Task: estimate the rev-vdW-DF2//r²SCAN+rVV10 result for an inhibitor layer of (diethylamino)trimethylsilane (bound by SiMe3(NEt2) + H* → SiC3H9* + C4H11N) on amorphous Al2O3 with 7.2 OH/nm² (1.11 nm² supercell) (remark: r2SCAN+rVV10 missed its lab check on layers' densities and losses; one patch of a glass that a learned potential made; the slab has a lower form; this layer may not form).
Answer: reaction energy per additional molecule on increasing the coverage from 0 to 0.9 nm⁻² -1.04 eV, reaction energy per additional molecule on increasing the coverage from 0.9 to 1.8 nm⁻² -1.05 eV, reaction energy per additional molecule on increasing the coverage from 1.8 to 2.7 nm⁻² -0.89 eV and reaction energy per additional molecule on increasing the coverage from 2.7 to 3.6 nm⁻² -0.20 eV

Task: estimate the rev-vdW-DF2//r²SCAN+rVV10 result for an inhibitor layer of CF3C2H4SH (bound by CF3C2H4SH + OH* → C3H4SF3* + H2O) on amorphous SiO2 with 4.1 OH/nm² (1.45 nm² supercell) (remark: r2SCAN+rVV10 missed its lab check on layers' densities and losses; one patch of a glass that a learned potential made; the full layer is unfavourable at 200 °C and 100 Pa; the slab has a lower form; this layer may not form).
Answer: reaction energy per additional molecule on increasing the coverage from 2.8 to 3.4 nm⁻² 0.60 eV and reaction energy per additional molecule on increasing the coverage from 3.4 to 4.1 nm⁻² 1.00 eV

Q: What does r²SCAN+rVV10 give for an inhibitor layer of acetylacetone (enol) (bound by Hacac → C5H7O2* + ½ H2) on clean Cu(111) (1.48 nm² supercell) (remark: this method missed its lab check on layers' densities and losses)?
A: The reaction energy per additional molecule on increasing the coverage from 0 to 0.7 nm⁻² is -0.77 eV, the reaction energy per additional molecule on increasing the coverage from 0.7 to 1.3 nm⁻² is -0.84 eV, the reaction energy per additional molecule on increasing the coverage from 1.3 to 2 nm⁻² is -0.63 eV, the reaction energy per additional molecule on increasing the coverage from 2 to 2.7 nm⁻² is -0.62 eV and the reaction energy per additional molecule on increasing the coverage from 2.7 to 3.4 nm⁻² is -0.14 eV.

Task: estimate the optB88-vdW on rev-vdW-DF2 geometries result for an ordered monolayer of the sulfonic acid C12H26O3S (R-SO3H → RSO3* + ½ H2, R = dodecyl) on clean Mo(110) (remark: not checked against measurements; a small difference, which magnifies errors).
Answer: grafting energy per additional molecule between grafting densities of 3.58 and 4.09 nm⁻² (negative = favourable) -4.3 eV and grafting energy per additional molecule between grafting densities of 4.09 and 4.77 nm⁻² (negative = favourable) -4.3 eV

Q: What does optB88-vdW on rev-vdW-DF2 geometries give for an ordered monolayer of the thiol C11H24S (R-SH → RS* + H*, R = undecyl, H* on a surface anion) on adsorbate-free monoclinic ZrO2(-111) surface (remark: not checked against measurements; a small difference, which magnifies errors; at one density or more, protons moved, so the layer isn't quite the equation's product)?
A: The grafting energy per additional molecule between grafting densities of 2.25 and 4.51 nm⁻² (negative = favourable) is -2.1 eV.

Q: What does r²SCAN+rVV10 give for an inhibitor layer of trimethylamine (bound by NMe3 → C3H8N* + ½ H2) on bare W(110) (1.48 nm² cell) (remark: this method missed its lab check on layers' densities and losses; its electronic state is in doubt)?
A: The reaction energy per additional molecule on increasing the coverage from 2.7 to 3.4 nm⁻² is -0.41 eV and the reaction energy per additional molecule on increasing the coverage from 3.4 to 4 nm⁻² is -0.15 eV.

Q: What does r²SCAN+rVV10 on rev-vdW-DF2 geometries give for an ordered monolayer of the thiol C2H6S (R-SH → RS* + H*, R = ethyl, H* on a surface anion) on pristine Cu2O(111) (remark: not checked against measurements; a non-stoichiometric surface may be more stable; a small difference, which magnifies errors; at one density or more, the molecules pull a cation off the surface, and may etch it; at one density or more, includes a rearrangement of the surface)?
A: The grafting energy per additional molecule between grafting densities of 3.23 and 4.84 nm⁻² (negative = favourable) is -1.8 eV.

Task: estimate the r²SCAN+rVV10 result for an inhibitor layer of (dimethylamino)trimethylsilane (bound by SiMe3(NMe2) → SiC5H14N* + H*) on clean CoSi2(111) terminated by a Si-Co-Si trilayer (1.10 nm² supercell) (remark: this method missed its lab check on layers' densities and losses).
Answer: reaction energy per additional molecule on increasing the coverage from 0 to 0.9 nm⁻² -1.15 eV, reaction energy per additional molecule on increasing the coverage from 0.9 to 1.8 nm⁻² -0.96 eV, reaction energy per additional molecule on increasing the coverage from 1.8 to 2.7 nm⁻² -0.60 eV and reaction energy per additional molecule on increasing the coverage from 2.7 to 3.6 nm⁻² 0.42 eV

Q: What does optB88-vdW//r²SCAN+rVV10 give for an inhibitor layer of tris(dimethylamino)(methyl)silane (bound by SiMe(NMe2)3 + H* → SiC5H15N2* + C2H7N) on amorphous HfO2 with 6.7 OH/nm² (1.19 nm² supercell) (remark: r2SCAN+rVV10 missed its lab check on layers' densities and losses; one patch of a glass that a learned potential made; this layer may not form)?
A: The reaction energy per additional molecule on increasing the coverage from 0 to 0.8 nm⁻² is -1.47 eV, the reaction energy per additional molecule on increasing the coverage from 0.8 to 1.7 nm⁻² is -1.59 eV and the reaction energy per additional molecule on increasing the coverage from 1.7 to 2.5 nm⁻² is -0.54 eV.

Task: estimate the r²SCAN+rVV10 result for an inhibitor layer of 3-hexyne (bound by hexyne → C6H9* + ½ H2) on clean Co(0001) (1.47 nm² supercell) (remark: this method missed its lab check on layers' densities and losses).
Answer: reaction energy per additional molecule on increasing the coverage from 0 to 0.7 nm⁻² -2.38 eV, reaction energy per additional molecule on increasing the coverage from 0.7 to 1.4 nm⁻² -2.33 eV, reaction energy per additional molecule on increasing the coverage from 1.4 to 2 nm⁻² -2.30 eV, reaction energy per additional molecule on increasing the coverage from 2 to 2.7 nm⁻² -1.88 eV, reaction energy per additional molecule on increasing the coverage from 2.7 to 3.4 nm⁻² -0.67 eV and reaction energy per additional molecule on increasing the coverage from 3.4 to 4.1 nm⁻² 0.41 eV

Task: estimate the ωB97M-V//r²SCAN+rVV10 result for an inhibitor layer of butanethiol (bound by BuSH + OH* → C4H9S* + H2O) on a-WO3 with 4.1 OH/nm² (W native oxide model) (1.46 nm² supercell) (remark: r2SCAN+rVV10 missed its lab check on layers' densities and losses; one patch of a glass that a learned potential made; this layer may not form).
Answer: reaction energy per additional molecule on increasing the coverage from 0 to 0.7 nm⁻² -0.11 eV, reaction energy per additional molecule on increasing the coverage from 0.7 to 1.4 nm⁻² 0.12 eV, reaction energy per additional molecule on increasing the coverage from 1.4 to 2 nm⁻² 0.10 eV, reaction energy per additional molecule on increasing the coverage from 2 to 2.7 nm⁻² 0.30 eV and reaction energy per additional molecule on increasing the coverage from 2.7 to 3.4 nm⁻² 0.36 eV

Task: estimate the rev-vdW-DF2//r²SCAN+rVV10 result for an inhibitor layer of pivalic acid (bound by tBuCOOH + NH2* → C5H9O2* + NH3) on a-Si3N4 surface bearing 4.3 NH2 groups and 4.3 NH groups per nm² (1.16 nm² supercell) (remark: r2SCAN+rVV10 missed its lab check on layers' densities and losses; one patch of a glass that a learned potential made; the slab has a lower form).
Answer: reaction energy per additional molecule on increasing the coverage from 0 to 0.9 nm⁻² -0.80 eV, reaction energy per additional molecule on increasing the coverage from 0.9 to 1.7 nm⁻² -0.66 eV, reaction energy per additional molecule on increasing the coverage from 1.7 to 2.6 nm⁻² -0.55 eV, reaction energy per additional molecule on increasing the coverage from 2.6 to 3.4 nm⁻² -0.19 eV and reaction energy per additional molecule on increasing the coverage from 3.4 to 4.3 nm⁻² 2.64 eV

Q: What does RPBE//r²SCAN+rVV10 give for an inhibitor layer of CF3C2H4SH (bound by CF3C2H4SH → C3H4SF3* + ½ H2) on bare Ru(0001) (1.57 nm² cell) (remark: r2SCAN+rVV10 missed its lab check on layers' densities and losses)?
A: The reaction energy per additional molecule on increasing the coverage from 3.8 to 4.4 nm⁻² is -0.44 eV, the reaction energy per additional molecule on increasing the coverage from 4.4 to 5.1 nm⁻² is 0.52 eV, the reaction energy per additional molecule on increasing the coverage from 5.1 to 5.7 nm⁻² is 0.69 eV and the reaction energy per additional molecule on increasing the coverage from 5.7 to 6.3 nm⁻² is 5.38 eV.

Q: What does rev-vdW-DF2//r²SCAN+rVV10 give for an inhibitor layer of acetic acid (bound by AcOH → C2H3O2* + ½ H2) on bare TiN(100) (1.78 nm² cell) (remark: r2SCAN+rVV10 missed its lab check on layers' densities and losses)?
A: The reaction energy per additional molecule on increasing the coverage from 0 to 0.6 nm⁻² is -2.22 eV, the reaction energy per additional molecule on increasing the coverage from 0.6 to 1.1 nm⁻² is -2.26 eV, the reaction energy per additional molecule on increasing the coverage from 1.1 to 1.7 nm⁻² is -2.25 eV, the reaction energy per additional molecule on increasing the coverage from 1.7 to 2.2 nm⁻² is -2.27 eV, the reaction energy per additional molecule on increasing the coverage from 2.2 to 3.4 nm⁻² is -2.27 eV and the reaction energy per additional molecule on increasing the coverage from 3.4 to 3.9 nm⁻² is -2.26 eV.

Task: estimate the r²SCAN+rVV10 result for an inhibitor layer of aniline (bound by aniline + OH* → C6H6N* + H2O) on ZnO(0001) (wurtzite, hydroxylated, bridging OH 5.6/nm²) (1.44 nm² supercell) (remark: this method missed its lab check on layers' densities and losses; the full layer is unfavourable at 200 °C and 100 Pa).
Answer: reaction energy per additional molecule on increasing the coverage from 4.2 to 4.9 nm⁻² 0.47 eV and reaction energy per additional molecule on increasing the coverage from 4.9 to 5.5 nm⁻² 1.36 eV

Q: What does BEEF-vdW on rev-vdW-DF2 geometries give for an ordered monolayer of the phosphonic acid C8H19O3P (R-PO(OH)2 → RPO3H* + H*, R = octyl, H* on a surface anion) on bare anatase TiO2(101) (remark: not checked against measurements; a small difference, which magnifies errors; at one density or more, protons moved, so the layer isn't quite the equation's product)?
A: The grafting energy per additional molecule between grafting densities of 3.45 and 5.17 nm⁻² (negative = favourable) is -0.9 eV.

Task: estimate the r²SCAN+rVV10 on rev-vdW-DF2 geometries result for an ordered monolayer of the phosphonic acid C6H7O3P (R-PO(OH)2 → RPO3H* + ½ H2, R = phenyl) on clean Au(111) (remark: not checked against measurements; without the herringbone reconstruction; a small difference, which magnifies errors).
Answer: grafting energy per additional molecule between grafting densities of 3.43 and 3.92 nm⁻² (negative = favourable) -1.8 eV and grafting energy per additional molecule between grafting densities of 3.92 and 4.58 nm⁻² (negative = favourable) -1.9 eV

Q: What does BEEF-vdW on rev-vdW-DF2 geometries give for an ordered monolayer of the thiol C4H10S (R-SH → RS* + H*, R = butyl, H* on a surface anion) on bare rutile SnO2(110) (remark: not checked against measurements; sensitive to the slab's thickness; a small difference, which magnifies errors)?
A: The grafting energy per additional molecule between grafting densities of 2.33 and 3.11 nm⁻² (negative = favourable) is -1.3 eV.

Task: estimate the rev-vdW-DF2//r²SCAN+rVV10 result for an inhibitor layer of aniline (bound by aniline + Cl* → C6H6N* + HCl) on Si(100)-(2×1):Cl with one Cl per dimer atom (1.18 nm² supercell) (remark: r2SCAN+rVV10 missed its lab check on layers' densities and losses; this layer may not form).
Answer: reaction energy per additional molecule on increasing the coverage from 0 to 0.8 nm⁻² 0.34 eV, reaction energy per additional molecule on increasing the coverage from 0.8 to 1.7 nm⁻² 0.19 eV, reaction energy per additional molecule on increasing the coverage from 1.7 to 2.5 nm⁻² 0.14 eV, reaction energy per additional molecule on increasing the coverage from 2.5 to 3.4 nm⁻² -0.02 eV and reaction energy per additional molecule on increasing the coverage from 3.4 to 4.2 nm⁻² 1.16 eV

Task: estimate the BEEF-vdW on rev-vdW-DF2 geometries result for an ordered monolayer of the phosphonic acid C10H6F17O3P (R-PO(OH)2 → RPO3H* + ½ H2, R = 1H,1H,2H,2H-perfluorodecyl) on bare Ag(111) (remark: not checked against measurements; a small difference, which magnifies errors).
Answer: grafting energy per additional molecule between grafting densities of 2.32 and 2.78 nm⁻² (negative = favourable) -2.0 eV and grafting energy per additional molecule between grafting densities of 2.78 and 3.47 nm⁻² (negative = favourable) -1.5 eV